B-ditantalum pentoxide, Pd interstitial (Pd_{i}) | r2SCAN with HSE06 band edges (remark: further charges may be stable) | transition level ε(+1/0) measured from the VBM: 2.84 eV | donor ionization energy (+1/0): 1.86 eV
rhombohedral Ba3Ru2O9(11-20) surface (R-3c), outermost layer Ba3O2, subsurface O | r²SCAN | direction-averaged surface stress (tensile positive): 0.6 N/m
triclinic Y4Zr3O12(031) surface (P-1), outermost layer ZrO2, subsurface Y4ZrO8, from the bulk band edges | HSE06 | electron affinity χ: 0.62 eV
Ti4CN3 (P2/c), (121) surface, ending in Ti4CN3 over Ti4CN3 | r²SCAN | perpendicular relaxation of the outermost titanium atoms away from the slab's central plane: -0.11 Å | perpendicular relaxation of the outermost nitrogen atoms away from the slab's central plane: 0.02 Å | perpendicular relaxation of the outermost carbon atoms away from the slab's central plane: 0.07 Å
Tl2Bi2SnO6 (P-3) | HSE06 | calculated band gap energy Eg of the free-standing monolayer: 4.04 eV
tetragonal PrPd2Si2(101) surface (I4/mmm), outermost layer half a layer of Pr, subsurface Pd | r²SCAN | γ_surf: 1.55 J/m²
hexagonal Co3GaGe2(10-11) surface (P6/mmm), outermost layer half a layer of CoGa, subsurface Ge | r²SCAN | site-projected magnetic moment of the outermost Co atoms: 1.60 μ_B
orthorhombic BaCu3O4 (Cmmm), Ba and Cu on each other's sites, charge: 0 | r²SCAN (remark: ends as another defect, in which an exchanged atom lies far from the site that it was given) | formation energy of a close antisite pair: 2.34 eV
orthorhombic CaAgF3(010) surface (Pnma), outermost layer F, subsurface Ca, from the bulk band edges | HSE06 | valence band maximum below the vacuum level: 6.86 eV
orthorhombic dicobalt germanide(001) surface (Pnma), outermost layer Co, subsurface Ge | r²SCAN | site-projected magnetic moment of the outermost Co atoms: 1.78 μ_B
CuAu-ordered In0.5Ga0.5P(001) surface (P-4m2), outermost layer half a layer of Ga, subsurface P, from the bulk band edges | r²SCAN | valence band maximum below the vacuum level: 5.14 eV
monoclinic barium divanadate(010) surface (C2/m), outermost layer Ba, subsurface 2 O | r²SCAN | direction-averaged surface stress (tensile positive): 0.3 N/m
orthorhombic ordered Ba0.5Ca0.5O (Pnma), Li replacing Ca (LiCa) | r2SCAN with HSE06 band edges (remark: further charges may be stable) | ZPL energy for electron capture by the 0 charge state: 3.40 eV | relaxation energy for electron capture in charge state 0: 0.82 eV | mean energy of the phonons coupled to electron capture by a center of charge 0: 43 meV | S (Huang–Rhys, lower bound) for e⁻ capture at q = 0: 18.9 | classical nonradiative multiphonon (NMP) barrier for electron capture in charge state 0: 2.03 eV | Eem (radiative e⁻ capture, initial charge 0): 2.58 eV
chalcopyrite magnesium silicon diphosphide, interstitial Mg diffusion, ion charge: 2, path: the easiest | r2SCAN on a learned potential's paths | migration barrier Em: 0.27 eV
ordered zinc-blende In0.5Ga0.5As (P-4m2), interstitial He diffusion, neutral charge state | r²SCAN | Em in the (0 0 1) plane: 0.48 eV | 3D migration energy Em (upper bound): 0.68 eV
orthorhombic perovskite calcium titanium trioxide(100) surface, outermost layer 2 O, subsurface Ca, from the bulk band edges | HSE06 | valence band maximum below the vacuum level: 7.54 eV
trigonal InRu2O6(0001) surface (P-3m1), outermost layer In, subsurface 3 O | r²SCAN | work function Φ: 5.60 eV
orthorhombic OsB2 (Pmmn), (010) surface, ending in Os over B | r²SCAN | work function Φ: 4.92 eV
indium monophosphide, N interstitial (N_{i}) | r2SCAN+rVV10 with HSE06 band edges | transition level ε(+1/0) measured from the VBM: 0.64 eV | donor ionization energy (+1/0): 0.78 eV
tetragonal TiTaO4(100) surface (I4_1md), outermost layer O, subsurface TiTaO2 | r2SCAN+U | site-projected magnetic moment of the outermost Ti atoms: 0.64 μ_B
triclinic ordered GeSe0.25S0.75(001) surface (P-1), outermost layer 2 Ge, subsurface 2 S | r2SCAN+rVV10 | E_cleav: 32.4 meV/Å^2 | direction-averaged surface stress (tensile positive): 0.0 N/m
monoclinic CuInW2O8 (C2/c), In antisite on the Cu site (InCu), in the growth that favours it most | r2SCAN with HSE06 band edges (remark: further charges may be stable) | ΔHf (EF = E_VBM + Eg/2): 1.01 eV
luzonite-type In0.25Ga0.75As, C replacing As (CAs) | HSE06 | acceptor ionization energy (0/-1): 0.03 eV | transition level ε(0/-1) measured down from the CBM: 0.97 eV
monoclinic Y2CdCl8 (C2/m) | HSE06 | calculated band gap energy Eg of the free-standing monolayer: 5.14 eV
spinel Y2MgS4, Al replacing Mg (AlMg), in the growth that favours it most | r2SCAN with HSE06 band edges (remark: further charges may be stable) | defect formation energy of the +1 charge state for EF at the valence band edge: -2.00 eV | defect formation energy of the 0 charge state for EF at the valence band edge: 0.73 eV
delafossite LaCuO2 (R-3m), C replacing O (CO) | r2SCAN with HSE06 band edges | PL FWHM (300 K, hole capture, initial charge -1): 0.43 eV
monoclinic sodium carbodiimide(010) surface (C2/m), outermost layer Na2CN2, subsurface Na2CN2 | r²SCAN | perpendicular relaxation of the outermost sodium atoms away from the slab's central plane: -0.03 Å | perpendicular relaxation of the outermost carbon atoms away from the slab's central plane: 0.02 Å | perpendicular relaxation of the outermost nitrogen atoms away from the slab's central plane: 0.00 Å
monoclinic Zn3Te2Se (Cc), interstitial Te (Te_{i}) | r2SCAN+rVV10 with HSE06 band edges (remark: further charges may be stable) | transition level ε(+2/0) measured from the VBM: 0.33 eV | transition level ε(+2/0) measured down from the CBM: 1.89 eV | acceptor ionization energy (0/-1): 2.19 eV | transition level ε(0/-1) measured down from the CBM: 0.03 eV
orthorhombic GaAlO3 (Pna2_1), Si replacing Ga (SiGa), site 4a at 0.18 0.15 0, in the growth that favours it most | r2SCAN with HSE06 band edges (remark: further charges may be stable) | defect formation energy of the +1 charge state for EF at the valence band edge: -3.00 eV
monoclinic Ge2SiS4 (P2_1/c), interstitial Si (Si_{i}) | HSE06 | transition level ε(+2/0) measured from the VBM: 1.57 eV | transition level ε(+2/0) measured down from the CBM: 1.47 eV | transition level ε(0/-2) measured from the VBM: 1.88 eV | transition level ε(0/-2) measured down from the CBM: 1.16 eV
monoclinic Ca3PtZn3(100) surface (C2/m), outermost layer Ca, subsurface Zn | r²SCAN | work function Φ: 2.89 eV
LaBi2O4I (P4/mmm), (102) surface, ending in O over O and LaBi2I | r²SCAN | perpendicular relaxation of the outermost oxygen atoms away from the slab's central plane: -0.34 Å